First-principles data

monoclinic ZrO2 (P21/c), C on O's site next to N on O's site, charge +1, on the O site with 3 Zr at 2.05 to 2.16 Å, atom: Zr with 5 O at 2.11 to 2.18 Å, 1 N at 2.15 Å and 1 C at 2.34 Å, 2.2 Å from the defect; r²SCAN ΔSCF (remark: such values missed their lab check, which had only other elements); Zr 3d initial-state CLS vs. defect-free bulk: -0.24 eV